Simulation summary

- RbSc(SeO4)2 (space group P-3): DFT-r2SCAN electron occupation of the 4p subshell per rubidium atom 6.0, centroid of the occupied Rb 4p PDOS (E_VBM = 0) -7.65 eV, electron occupation of the 3d subshell per scandium atom 1.1, centroid of the occupied Sc 3d PDOS (E_VBM = 0) -3.00 eV, electron occupation of the 4p subshell per selenium atom 1.4, centroid of the occupied Se 4p PDOS (E_VBM = 0) -5.11 eV
- Sr2Pd4In3Bi (space group P-4m2): DFT-r2SCAN electron occupation of the 6s subshell per bismuth atom 1.7, mean energy of the filled bismuth 6s states measured from the Fermi level -11.25 eV, electron occupation of the 6p subshell per bismuth atom 3.5, mean energy of the filled bismuth 6p states measured from the Fermi level -3.09 eV